Simulation summary

* YCo2Si2 (space group I4/mmm): r²SCAN V/N 14.4 Å3/atom
* CoGaTe3 (space group P-3m1): r²SCAN+rVV10 V/N 25.1 Å3/atom
* Cd6MgCaBaP6 (space group P312): r²SCAN V/N 23.1 Å3/atom
* SnTiCl6 (space group R-3): r²SCAN+rVV10 V/N 24.9 Å3/atom